Computed values

A (010) film of HfIn2 (about 14 Å thick) was studied in HISS, where its DOS within ~0.2 eV of E$_F$ equals 0.269 states/eV per atom.
Within r²SCAN, the (11-20) surface of FePt2Au (R-3m) (6.9 Å film) is found to have a DOS within ~0.2 eV of E$_F$ of 0.580 states/eV per atom, a spin polarization around the Fermi energy of -30.33 % and a largest local magnetic moment (spin contribution) of 3.448 Bohr magnetons.
A (100) slab of tetragonal Nb$_6$WRh (I4/mmm) (d$_{slab}$ = 4.6 Å) was studied in HSE06, where its DOS within ~0.2 eV of E$_F$ equals 0.929 states/eV per atom.
Within PBEsol, a (100) film of Ca4Sb2N (about 10 Å thick (on the ordered crystal's own axes), with Ba for the outermost Ca) is found to have a DOS within ~0.2 eV of E$_F$ of 0.884 states/eV per atom.
The (0001) surface of UPt3 (P63/mmc) (9.9 Å film) was studied in r²SCAN, where its DOS within ~0.2 eV of E$_F$ equals 0.845 states/eV per atom, its spin polarization around the Fermi energy equals 72.38 % and its largest local magnetic moment (spin contribution) equals 2.112 Bohr magnetons.
Within r²SCAN, a (10$\bar{1}$0) slab of hexagonal Hf$_3$Ir$_3$GaGe$_2$ (P$\bar{6}$2m) (d$_{slab}$ = 5.6 Å) is found to have a DOS within ~0.2 eV of E$_F$ of 0.638 states/eV per atom.
A (10$\bar{1}$0) slab of rhombohedral Mg$_4$NiAu$_2$ (R$\bar{3}$m) (d$_{slab}$ = 3.9 Å) was studied in r2SCAN+rVV10, where its DOS within ~0.2 eV of E$_F$ equals 0.419 states/eV per atom.
A (110) slab of Hf$_2$RhZn (ca. 9 Å thick, outermost rhodium exchanged for gold) was studied in HSEsol, where its DOS within ~0.2 eV of E$_F$ equals 0.758 states/eV per atom.
Within r2SCAN+SOC, a (110) slab of tetragonal GaGe$_2$Bi (I$\bar{4}$2d) (d$_{slab}$ = 10.6 Å) is found to have a DOS within ~0.2 eV of E$_F$ of 0.189 states/eV per atom.
Within HSE03, a (001) slab of orthorhombic Mg$_3$Pd$_3$Ga$_2$ (Cmcm) (d$_{slab}$ = 19.6 Å) is found to have a DOS within ~0.2 eV of E$_F$ of 0.295 states/eV per atom.
Within r²SCAN, a (100) slab of tetragonal Zr$_2$PdAl$_2$ (P4/mbm) (d$_{slab}$ = 9.7 Å) is found to have a DOS within ~0.2 eV of E$_F$ of 0.603 states/eV per atom.
tetragonal LaIrPdGa$_2$ (P4/nmm) was studied in HSE06, where its DOS within ~0.2 eV of E$_F$ equals 0.699 states/eV per atom.
Within r²SCAN, a (110) film of PtAg (about 8 Å thick ({100} on the underlying cubic axes), with Cd for the outermost Ag) (remark: doubtful) is found to have a DOS within ~0.2 eV of E$_F$ of 0.584 states/eV per atom.
Within r2SCAN+SOC, a (10$\bar{1}$1) slab of rhombohedral TaW$_2$Mo$_2$ (R$\bar{3}$m) (d$_{slab}$ = 11.2 Å) is found to have a DOS within ~0.2 eV of E$_F$ of 0.709 states/eV per atom.
The (10-10) surface of Sc6ZnBi2 (P-62m) (13.5 Å film) was studied in r2SCAN+D3(BJ)-ATM+SOC, where its DOS within ~0.2 eV of E$_F$ equals 1.346 states/eV per atom.
Within PBEsol, a (001) slab of CoNi$_2$Al$_2$ (ca. 7 Å thick, in the ordered crystal's own setting, outermost Ni sites occupied by Ag) is found to have a DOS within ~0.2 eV of E$_F$ of 0.365 states/eV per atom, a spin polarization around the Fermi energy of 34.11 % and a largest local magnetic moment (spin contribution) of 0.342 Bohr magnetons.
The (100) surface of CaGa2Al2 (P4/nmm) (6.4 Å film) was studied in r2SCAN+rVV10, where its DOS within ~0.2 eV of E$_F$ equals 0.441 states/eV per atom.
Within r²SCAN, a (001) slab of MgV$_5$Ru$_6$ (approximately 13 Å thick, {110} in cubic notation, with nickel replacing the outermost ruthenium) is found to have a DOS within ~0.2 eV of E$_F$ of 0.907 states/eV per atom, a spin polarization around the Fermi energy of 37.26 % and a largest local magnetic moment (spin contribution) of 2.081 Bohr magnetons.
Within PBEsol, a (001) slab of tetragonal Rh$_8$Ni (I4/mmm) (d$_{slab}$ = 3.8 Å) is found to have a DOS within ~0.2 eV of E$_F$ of 2.283 states/eV per atom.
A (11$\bar{2}$0) slab of hexagonal TiAuAl (P6$_3$/mmc) (d$_{slab}$ = 4.4 Å) was studied in LDA, where its DOS within ~0.2 eV of E$_F$ equals 1.249 states/eV per atom.
Within r2SCAN-L, a (110) slab of tetragonal TiPd$_4$ (I4/m) (d$_{slab}$ = 8.7 Å) is found to have a DOS within ~0.2 eV of E$_F$ of 0.750 states/eV per atom.
Within r²SCAN, a (110) slab of ZrNi$_2$Ga (ca. 8 Å thick, outermost gallium exchanged for aluminum) is found to have a DOS within ~0.2 eV of E$_F$ of 0.531 states/eV per atom.
Within HSE06, a (001) slab of tetragonal MoIr$_2$ (I4$_1$/amd) (d$_{slab}$ = 17.3 Å) is found to have a DOS within ~0.2 eV of E$_F$ of 0.519 states/eV per atom.
The (010) surface of Zr3N2 (Immm) (9.0 Å film) was studied in HSE06, where its DOS within ~0.2 eV of E$_F$ equals 0.279 states/eV per atom.
A (110) slab of monoclinic Ba$_3$Ga$_2$ (C2/c) (d$_{slab}$ = 6.1 Å) was studied in rev-vdW-DF2, where its DOS within ~0.2 eV of E$_F$ equals 0.987 states/eV per atom.
A (100) slab of tetragonal LaRuPdSi$_2$ (I$\bar{4}$m2) (d$_{slab}$ = 6.2 Å) was studied in MGGAC, where its DOS within ~0.2 eV of E$_F$ equals 0.666 states/eV per atom.
A (100) slab of tetragonal Zr$_4$RhGa (I422) (d$_{slab}$ = 6.6 Å) was studied in LDA, where its DOS within ~0.2 eV of E$_F$ equals 0.996 states/eV per atom.
A (100) slab of tetragonal Zr$_2$Co$_2$Au (P4/mbm) (d$_{slab}$ = 10.4 Å) was studied in r²SCAN, where its DOS within ~0.2 eV of E$_F$ equals 1.039 states/eV per atom.
Within HSE06, the (10-10) surface of Sc2Rh4ZnSn (R-3m) (5.1 Å film) is found to have a DOS within ~0.2 eV of E$_F$ of 0.395 states/eV per atom.
A (110) slab of orthorhombic MgZr$_3$Pt$_2$PdAl$_2$ (Amm2) (d$_{slab}$ = 6.9 Å) was studied in r²SCAN, where its DOS within ~0.2 eV of E$_F$ equals 0.707 states/eV per atom.
Within PBEsol, monoclinic BaIn$_4$Sb$_2$ (C2/m) is found to have a DOS within ~0.2 eV of E$_F$ of 0.314 states/eV per atom, a shear modulus (VRH average) of 13.19 GPa, a VRH Young's modulus of 35.31 GPa, a Poisson's ratio (Hill) of 0.339, a v$_L$ (polycrystal) of 2.855 km/s and a transverse acoustic velocity v$_T$ in polycrystalline form of 1.409 km/s.
A (10-10) film of Zr6Ga2Al (about 13 Å thick (on the ordered crystal's own axes)) was studied in HSE06, where its DOS within ~0.2 eV of E$_F$ equals 0.985 states/eV per atom.